Computed values

Q: What does LAK on r²SCAN geometries give for an H atom (neighbours In at 1.85 Å (which has 4 O), Ga at 1.93 Å (4 O); nearest O at 2.53 and 2.58 Å) at an O vacancy holding one H (charge -1; as H on metal; the missing O was bonded to 2 In and 1 Ga; nearest metals Ga at 1.6 Å, In at 2.1 Å, In at 2.7 Å, Ga at 3.5 Å and Ga at 3.6 Å) in amorphous InGaZnO4 (cooled at 270 K/ps) (remark: such values missed their lab check, which had only other elements; a learned potential made the glass; it may ionize in a larger cell; metals trap two of the electrons, and in HSE06 such forms are almost never as stable as charge +1)?
A: The quadrupole coupling C_Q of ²H is 0.052 MHz and the field-gradient asymmetry η is 0.27.